We ran r2SCAN+rVV10 on trigonal Hf1 S6 Sn2 [P-31m, #162] and found that its lattice parameter a is 6.340 Å, its cell length c is 5.975 Å, its density ρ is 4.857 g/cm^3 and its mean distance to the closest neighbouring atom is 2.566 Å.